Computed values

formula & case & theory & remark & energy relative to rutile [meV per formula unit] \\
\hline
anatase-type TiO2 with Sn occupying 3 of the Ti sites in 8 formula units & one quasi-random cell, stress-free & DFT-PBEsol & the same calculation in r2SCAN+rVV10 missed its lab check; these methods wrongly put other TiO2 phases below rutile & 20.2 \\
8-formula-unit cell of brookite TiO2 with 6 Ge substituted for Ti & one quasi-random cell, stress-free & HSE06 on r2SCAN+rVV10 geometries & the same calculation in r2SCAN+rVV10 missed its lab check; these methods wrongly put other TiO2 phases below rutile; the brookite cell's phonons weren't tested & 96.0 \\